Calculated properties

With MACE-MPA-0 (machine-learned potential), we obtain for a neutral As-on-Rh antisite defect (As_Rh) (4-fold site) in MnRh6SiAs3 in P-6m2, hexagonal (33-atom cell, from the pure elements) a formation energy of 2.4 eV.
With DFT (r2SCAN), we obtain for a (010) slab of ZrPd2Si2 in Cmc2_1, orthorhombic (16.8 Å film) a surface energy of 2.0 J/m2.
Calculations on Zr2TiSn in P4/mmm, tetragonal with DFT (r2SCAN) yield a lattice constant a of 4.331 Å and a lattice constant c of 4.446 Å.
Calculations on a (100) slab of Hf2Nb3C2N3 in C2/m, monoclinic (9.2 Å film) with optB88-vdW yield a work function of 4.7 eV.
Calculations on Nb8Ru in I4/mmm, tetragonal with WC (remark: doubtful: it includes the strain energy of another functional's geometry) yield a formation energy of -0.1 eV/atom.
With BEEF-vdW, we obtain for a neutral Cu interstitial (Cu_i) in Ge2Si5C5Sn2 in R3m, rhombohedral (42-atom cell, from the pure elements) (remark: doubtful: it includes the strain energy of another functional's geometry) a formation energy of 1.6 eV.
With DFT-LDA, we obtain for a (100) slab of Zn2In3 in P4/mbm, tetragonal (3.6 Å film) (remark: doubtful) a density of states within about 0.2 eV of the Fermi level of 0.639 states/eV per atom.
Calculations on Cu3SnSb in P2_1/m, monoclinic with hybrid DFT (HSE06) yield a formation energy of 0.0 eV/atom.
Calculations on Bi substituting for As in Th3As4 in I-43d (6.25% Bi) with hybrid DFT (HSE06) yield a lattice constant a of 8.905 Å, a mean distance from the doped site to its 9 nearest neighbours of 3.237 Å and a change in volume per atom of 1.740 %.
With HSE06+D3(BJ), we obtain for a neutral vacancy on the S sublattice (V_S) (site 3 of 6) in SnPtS3Te in Cm, monoclinic (24-atom cell) a density of states within about 0.4 eV of the Fermi level of 0.073 states/eV per atom.
With DD-PBE0, we obtain for a neutral vacancy on the Ga sublattice (V_Ga) in InGaSSe in C2/m, monoclinic (24-atom cell) a calculated widest gap near the Fermi level of 1.083 eV, a net spin moment of the cell of 1 μB and a largest spin moment on one atom of 0.333 μB.
With DFT (PBEsol), we obtain for LaIrSn3 in I4mm a bulk modulus of 89 GPa.
Calculations on LaPd2Ga in R-3m with DFT (PBEsol) yield a bulk modulus of 95 GPa.
With DFT (PBEsol), we obtain for Sc3Zr5N8 in R-3m, rhombohedral a density of states within about 0.4 eV of the Fermi level of 0.267 states/eV per atom.
With DFT (PBEsol), we obtain for a (10-11) slab of ilmenite-type ZnTiO3 (4.2 Å film) an ionization potential of 6.3 eV.
With DFT (r2SCAN), we obtain for U2Cu4As5 in I4/mmm a magnetic moment of 0.4 μB/atom.